Calculated properties

Within AM05, InBr2I [No. 194] is found to have a hole conductivity effective mass (directional harmonic mean) of 1.442 mₑ. Within r2SCAN, Si2TeS3 [No. 5] is found to have a hole conductivity effective mass (directional harmonic mean) of 1.685 mₑ, a Voigt–Reuss–Hill shear modulus of 18.40 GPa, a Hill Young's modulus E_H of 44.78 GPa, a highest Gamma-point phonon wavenumber of the calculated cell of 523.7 cm-1, an enthalpy of mixing ΔH_mix from the I-42d end members SiS2 and SiTe2 of 32.13 meV atom⁻¹ and a Poisson's ratio (Hill) of 0.217. Within WC, Hf2Pt2GeSn [No. 160] is found to have a hole conductivity effective mass (directional harmonic mean) of 0.383 mₑ. Within PBEsol, Pb3Cd2S2Se3 [R3m] is found to have a hole conductivity effective mass (directional harmonic mean) of 0.424 mₑ. Sn3Ge3Se2S2Te2 [No. 8] was studied in r2SCAN, where its hole conductivity effective mass (directional harmonic mean) equals 0.171 mₑ, its Voigt–Reuss–Hill shear modulus equals 18.09 GPa, its Hill Young's modulus E_H equals 45.29 GPa, its highest Gamma-point phonon wavenumber of the calculated cell equals 235.1 cm-1, its Poisson's ratio (Hill) equals 0.252 and its aggregate compressional wave velocity V_P equals 3.172 km/s. Within r2SCAN+D3(BJ), Ca2SCl2 [No. 164] is found to have a hole conductivity effective mass (directional harmonic mean) of 1.026 mₑ. Within r2SCAN, Mg2BeHg3Se3Te3 [No. 8] is found to have a hole conductivity effective mass (directional harmonic mean) of 0.178 mₑ. CdZn3Se3Te [No. 25] was studied in r2SCAN-L, where its hole conductivity effective mass (directional harmonic mean) equals 0.262 mₑ. Within r2SCAN, Cs2Ag2HfSeS3 [No. 1] (remark: doubtful) is found to have a hole conductivity effective mass (directional harmonic mean) of 0.889 mₑ. Within HLE16, NiS6F2 [No. 12] (remark: doubtful) is found to have a hole conductivity effective mass (directional harmonic mean) of 2.269 mₑ. Rb2SeO2F4 [No. 139] was studied in PBEsol (remark: doubtful), where its hole conductivity effective mass (directional harmonic mean) equals 5.950 mₑ. Within AM05, CdZrN2 [No. 166] (remark: doubtful) is found to have a hole conductivity effective mass (directional harmonic mean) of 0.603 mₑ.